Calculated properties

Q: What does DFT (r2SCAN) give for tetragonal FeMnScSi2 (No. 119)?
A: The net magnetic moment is 0.84 μB/atom.

Task: estimate the DFT (r2SCAN) result for tetragonal AlCaYZn (No. 99).
Answer: net magnetic moment 0.03 μB/atom

Task: estimate the DFT (r2SCAN) result for hexagonal Al3NiSi2Ti3 (No. 189).
Answer: net magnetic moment 0.18 μB/atom

Task: estimate the DFT (r2SCAN) result for NiIr3 (I4/mmm).
Answer: net magnetic moment 0.46 μB/atom

Task: estimate the DFT (r2SCAN) result for ScNiRu2C (P4/mmm).
Answer: net magnetic moment 0.21 μB/atom

Q: What does DFT (r2SCAN) give for Ti4FeCo5 (P4/mmm)?
A: The net magnetic moment is 0.84 μB/atom.

Q: What does r2SCAN+rVV10 give for trigonal Cl6LiReTl (No. 163)?
A: The net magnetic moment is 0.00 μB/atom.

Task: estimate the DFT (r2SCAN) result for monoclinic Cu2O6TeZn (No. 15).
Answer: net magnetic moment 0.00 μB/atom